formula, space group, system, functional, remark, result
YSc3AlN5, Cm, -, PBE, -, V/N 11.7 Å3/atom
cubic V6GeGa, Pm-3, -, LAK, doubtful, V/N 13.9 Å3/atom
Ba2H3NO6, P-62m, -1% uniaxial strain along [0001], HSE06@PBE, -, "calculated direct gap E_g,dir 4.469 eV"
TiSSe, -, "sheet, +3% uniaxial strain in its plane, at right angles to a shortest lattice vector", WC, -, electronic density of states near the Fermi level (within about 0.2 eV) 0.235 states/eV per atom
tetragonal CoRuCuAl, I-4m2, -, SevenNet-l3i5 (machine-learned potential), doubtful: it relaxed to a cell whose proportions differ from the given one's by over 8%, lowest zone-centre optic mode frequency (negative when imaginary) 137.5 1/cm
orthorhombic TaNbP2, Pmm2, Pmm2 order with 38% unlike pairs, r2SCAN, -, V/N 15.8 Å3/atom
rhombohedral HfTi4N5, R-3m, -, BLYP, -, electronic density of states near the Fermi level (within about 0.2 eV) 0.423 states/eV per atom
ReSTe, P-6m2, at 8 GPa, PBE+D3(BJ), -, relative change in volume ΔV/V_0 -10.67 %